Computed values

Within hybrid DFT (HSE06), tetragonal CoNb₈ (I4/mmm) is found to have a computed bandgap energy of 0.0 eV.
Within HISS, a (1 1 0)-oriented tetragonal Sc₄Y₅Mg surface (P4/mmm) (9.7 Å film) is found to have a computed bandgap energy of 0.0 eV.
Within DFT (PBEsol), the (100) surface of NiCu2Si (I-4m2) (9.0 Å film) is found to have a computed bandgap energy of 0.0 eV.
a (1 1 0)-oriented cubic AlAg₂Y surface (Fm-3m) (4.8 Å film) was studied in HISS, where its computed bandgap energy equals 0.0 eV.
Within rVV10, monoclinic ordered PdSe₀.₅S₁.₅ (Pc) is found to have a computed bandgap energy of 0.0 eV.
a (1 0 0)-oriented tetragonal SnRuCa surface (P4/nmm) (9.0 Å film) was studied in HISS, where its computed bandgap energy equals 0.0 eV.
Within hybrid DFT (HSE06), the (110) surface of La2InGa (P4/mmm) (10.7 Å film) is found to have a computed bandgap energy of 0.0 eV.
a (11-20)-oriented hexagonal Ag₂Ba₂AsSb surface (P-6m2) (7.0 Å film) was studied in hybrid DFT (HSE06), where its computed bandgap energy equals 0.6 eV.
a (0 0 1)-oriented cubic strontium nitride fluoride surface (Fd-3m) (5.3 Å film) was studied in r2SCAN+D4, where its computed bandgap energy equals 0.8 eV.
a (1 1 0)-oriented tetragonal Ni₄CoFe₅ surface (P4/mmm) (7.0 Å film) was studied in hybrid DFT (HSE06), where its computed bandgap energy equals 0.0 eV.
a (10-10)-oriented trigonal NaKCsP surface (P-3m1) (9.0 Å film) was studied in HSE12s, where its computed bandgap energy equals 0.4 eV.
As measured, bulk UAs (Fm-3m) has a band gap of 0 eV (a metal, no gap). a (0 0 1)-oriented cubic uranium monoarsenide surface (Fm-3m) (11.4 Å film) was studied in rVV10, where its computed bandgap energy equals 0.0 eV.